Simulation summary

Nb5Si2P in Fmmm, As substituting for P, 1 in 4 | r2SCAN meta-GGA | lattice constant a: 9.268 Å | lattice constant b: 9.270 Å | lattice constant c: 11.86 Å | mean distance from the doped site to its 10 nearest neighbours: 2.801 Å | change in volume per atom: 0.633 %
Zr6RuTe2 in P31m, Cl substituting for Te, 1 in 6 | r2SCAN meta-GGA | lattice constant a: 7.848 Å | lattice constant c: 3.610 Å | mean distance from the doped site to its 9 nearest neighbours: 2.983 Å | change in volume per atom: -1.325 %
Ga5PAs2Sb2 in P1, triclinic | r2SCAN meta-GGA | lattice constant a: 4.111 Å | lattice constant b: 5.803 Å | lattice constant c: 10.86 Å
L12 NbIr3, Pd substituting for Ir (Pd_Ir), 1-in-24 replacement | r2SCAN meta-GGA | lattice constant a: 3.905 Å | mean distance from the doped site to its 12 nearest neighbours: 2.774 Å | change in volume per atom: 0.095 %
Fe11Si5 in Pm-3m, cubic, Ge substituting for Si (Ge_Si) (site 2 of 3), 1-in-10 replacement | DFT (PBEsol) | lattice constant a: 5.515 Å | mean distance from the doped site to its 8 nearest neighbours: 2.438 Å | change in volume per atom: 0.697 %
MoCo5 in P-62m, hexagonal, Ir substituting for Co (Ir_Co) (next to 9 Co and 3 Mo), 1-in-30 replacement | r2SCAN meta-GGA (remark: doubtful) | lattice constant a: 4.397 Å | lattice constant c: 4.112 Å | mean distance from the doped site to its 12 nearest neighbours: 2.563 Å | change in volume per atom: 1.372 %
SnInO4 in I-4m2 | r2SCAN meta-GGA | lattice constant a: 4.064 Å | lattice constant c: 10.46 Å
Th5Pb3 in P63/mcm, hexagonal, Ge substituting for Pb (Ge_Pb), 1-in-12 replacement | r2SCAN meta-GGA | lattice constant a: 9.508 Å | lattice constant c: 6.514 Å | mean distance from the doped site to its 11 nearest neighbours: 3.407 Å | change in volume per atom: -1.095 %
BiTaO4 in P-1, triclinic, Li substituting for Bi (Li_Bi) (site 2 of 2), 1-in-4 replacement | HSE06 hybrid DFT | lattice constant a: 5.354 Å | lattice constant b: 7.663 Å | lattice constant c: 7.776 Å | mean distance from the doped site to its 7 nearest neighbours: 2.498 Å | change in volume per atom: -4.321 %
2H-MoSe2 in P63/mmc, hexagonal, Ge substituting for Mo (Ge_Mo), 1-in-8 replacement | r2SCAN+D3(BJ) | lattice constant a: 3.364 Å | lattice constant c: 12.86 Å | mean distance from the doped site to its 6 nearest neighbours: 2.585 Å | change in volume per atom: 2.586 %
Cd2ZnSSe2 in Pm, monoclinic, Te substituting for Se (Te_Se) (site 3 of 4), 1-in-8 replacement | r2SCAN meta-GGA | lattice constant a: 7.273 Å | lattice constant b: 4.153 Å | lattice constant c: 10.26 Å | mean distance from the doped site to its 4 nearest neighbours: 2.729 Å | change in volume per atom: 1.752 %
Pd6CuSn2 in P42/mnm | r2SCAN meta-GGA | lattice constant a: 8.190 Å | lattice constant c: 4.184 Å